Ca$_{2}$Ag$_{3}$AlSn$_{4}$ in P$\bar{4}$m2 | r2SCAN | density of states within about 0.4 eV of the Fermi level: 0.207 states/eV per atom
Nb4IrPd3Si4 in Pm, Al substituting for Si (site 4 of 4), 1 in 8 | optB88-vdW (remark: doubtful: it includes the strain energy of another functional's geometry) | substitution energy: 0.27 eV